{"formula": "orthorhombic ZnCaSrSbP", "sg": "Cmc21", "xc": "HSE06 + spin-orbit coupling", "ratio of c-axis electrical conductivity to relaxation time at 300 K without doping [×10¹⁸ per Ω m s]": 9.5e-06, "ratio of c-axis electrical conductivity to relaxation time at 600 K without doping [×10¹⁸ per Ω m s]": 0.0092, "ratio of c-axis electrical conductivity to relaxation time at 900 K without doping [×10¹⁸ per Ω m s]": 0.11}
{"formula": "monoclinic Cu2SiS3", "sg": "Cc", "xc": "r²SCAN + spin-orbit coupling", "intrinsic σ/τ at 900 K [×10¹⁸ per Ω m s]": 0.00040}
{"formula": "tetragonal CuNaSe", "sg": "P4/nmm", "xc": "r²SCAN + spin-orbit coupling", "remark": "The undoped crystal's own electrons and holes change the coefficient by 10 μV/K or more up to 10¹⁸ per cm³ at 600 K and up to 10¹⁹ at 900 K, and the second set's often at heavier doping and lower temperature too. Those values, of which some even have their sign reversed, hang on the gap, and on giving electrons and holes the same relaxation time. r2SCAN usually makes a gap too narrow. HSE06 gives these bands a gap of 1.16 eV", "intrinsic σ/τ along the a axis at 300 K [×10¹⁸ per Ω m s]": 6.1e-05, "intrinsic σ/τ along the a axis at 600 K [×10¹⁸ per Ω m s]": 0.034, "intrinsic σ/τ along the a axis at 900 K [×10¹⁸ per Ω m s]": 0.35, "ratio of c-axis electrical conductivity to relaxation time at 300 K without doping [×10¹⁸ per Ω m s]": 4e-05, "ratio of c-axis electrical conductivity to relaxation time at 600 K without doping [×10¹⁸ per Ω m s]": 0.023, "ratio of c-axis electrical conductivity to relaxation time at 900 K without doping [×10¹⁸ per Ω m s]": 0.25}
{"formula": "SrY2S4", "sg": "Cmcm", "xc": "r²SCAN + spin-orbit coupling", "intrinsic σ/τ along the a axis at 900 K [×10¹⁸ per Ω m s]": 0.00029, "σ_bb/τ at zero doping and T = 900 K [×10¹⁸ per Ω m s]": 0.00014, "ratio of c-axis electrical conductivity to relaxation time at 900 K without doping [×10¹⁸ per Ω m s]": 0.00010}